First-principles data

Formula	Space group	Method	Result
Mn4LaSi2	Cmmm, orthorhombic	r2SCAN meta-GGA	average Bader volume of La 21.7 Å³; average Bader volume of Mn 14.8 Å³; average Bader volume of Si 21.7 Å³
Al10MgO16	R3m, rhombohedral	r2SCAN meta-GGA	average Bader volume of Mg 4.9 Å³; average Bader volume of Al 3.3 Å³; average Bader volume of O 13.3 Å³
FrFe2Se3	Cmcm	r²SCAN+rVV10	average Bader volume of Fr 41.0 Å³; average Bader volume of Fe 12.8 Å³; average Bader volume of Se 34.4 Å³
Zn9Cu2La3	Immm, orthorhombic	r2SCAN meta-GGA	average Bader volume of La 22.3 Å³; average Bader volume of Cu 16.7 Å³; average Bader volume of Zn 18.0 Å³
Ga2AuPtSr	P4/nmm, tetragonal	r2SCAN meta-GGA	average Bader volume of Sr 18.3 Å³; average Bader volume of Pt 27.8 Å³; average Bader volume of Au 25.2 Å³; average Bader volume of Ga 15.9 Å³
In2Cu4Ti3	P-3m1, trigonal	r2SCAN meta-GGA	average Bader volume of Ti 11.8 Å³; average Bader volume of Cu 15.8 Å³; average Bader volume of In 19.4 Å³
Cr8CoCu3Se16	P-4m2, tetragonal	r2SCAN meta-GGA	average Bader volume of Cu 14.9 Å³; average Bader volume of Co 14.2 Å³; average Bader volume of Cr 10.6 Å³; average Bader volume of Se 26.1 Å³
RuYH5	Immm, orthorhombic	r2SCAN meta-GGA	average Bader volume of Y 13.9 Å³; average Bader volume of Ru 16.6 Å³; average Bader volume of H 6.0 Å³
La5Ga4	C2/m	r2SCAN meta-GGA	average Bader volume of La 27.5 Å³; average Bader volume of Ga 30.0 Å³
Rb2SnTe2Se	P-1	r²SCAN+rVV10	average Bader volume of Rb 30.8 Å³; average Bader volume of Sn 24.0 Å³; average Bader volume of Te 57.7 Å³; average Bader volume of Se 43.0 Å³
Ga2Ba3Si2	Immm, orthorhombic	r2SCAN meta-GGA	average Bader volume of Ba 30.8 Å³; average Bader volume of Ga 24.9 Å³; average Bader volume of Si 36.1 Å³
VHSeS	R3m, rhombohedral	r²SCAN+rVV10	average Bader volume of V 8.1 Å³; average Bader volume of H 3.8 Å³; average Bader volume of Se 23.0 Å³; average Bader volume of S 21.6 Å³
Al2InAu2	P6_3/mmc, hexagonal	r2SCAN meta-GGA	average Bader volume of Au 31.6 Å³; average Bader volume of In 18.9 Å³; average Bader volume of Al 8.4 Å³
ordered Sc2RhIn0.5Ga0.5	R-3m, rhombohedral	r2SCAN meta-GGA	average Bader volume of Sc 11.2 Å³; average Bader volume of Rh 27.4 Å³; average Bader volume of In 25.3 Å³; average Bader volume of Ga 23.2 Å³
PrMn4Al8	I4/mmm	r2SCAN meta-GGA	average Bader volume of Pr 20.0 Å³; average Bader volume of Mn 17.8 Å³; average Bader volume of Al 14.6 Å³
PdNiMg4La2	Amm2, orthorhombic	r2SCAN meta-GGA	average Bader volume of La 27.0 Å³; average Bader volume of Mg 12.9 Å³; average Bader volume of Ni 38.1 Å³; average Bader volume of Pd 41.0 Å³
BaSr6Ca	C2/m	r2SCAN meta-GGA	average Bader volume of Ba 53.3 Å³; average Bader volume of Sr 53.2 Å³; average Bader volume of Ca 75.2 Å³
cuspidine-type Ga2Gd4O9	-	r2SCAN meta-GGA	average Bader volume of Gd 14.8 Å³; average Bader volume of Ga 9.6 Å³; average Bader volume of O 15.4 Å³
MgAg2Cs2Br6	R-3m, rhombohedral	r²SCAN+rVV10	average Bader volume of Cs 40.5 Å³; average Bader volume of Ag 22.8 Å³; average Bader volume of Mg 5.9 Å³; average Bader volume of Br 38.5 Å³
NiHfP	P6_3/mmc, hexagonal	r2SCAN meta-GGA	average Bader volume of Hf 13.0 Å³; average Bader volume of Ni 13.1 Å³; average Bader volume of P 16.9 Å³
Mg2Ni3Ge	R-3m	r2SCAN meta-GGA	average Bader volume of Mg 5.7 Å³; average Bader volume of Ni 17.0 Å³; average Bader volume of Ge 18.2 Å³
PbRhSr	C2/m, monoclinic	r2SCAN meta-GGA	average Bader volume of Sr 20.7 Å³; average Bader volume of Rh 25.7 Å³; average Bader volume of Pb 34.4 Å³
InRh3Hf2	P-3m1, trigonal	r2SCAN meta-GGA	average Bader volume of Hf 12.8 Å³; average Bader volume of Rh 19.9 Å³; average Bader volume of In 16.2 Å³
Ru4NbY3	P4/mmm, tetragonal	r2SCAN meta-GGA	average Bader volume of Y 14.1 Å³; average Bader volume of Nb 13.9 Å³; average Bader volume of Ru 23.0 Å³